Calculated properties

With HSE, we obtain for a (100) slab of orthorhombic GeSc₂SeTe₃ [Imm2] (film thickness 8.6 Å) a computed bandgap energy of 1.0 eV.
With MS2, we obtain for tetragonal Si₂GeC [P4̄m2] (remark: doubtful: the cell and its end members may not have kept one structure) an alloy formation enthalpy from the F4̄3m parent compounds SiGe and SiC of 450.6 meV per atom.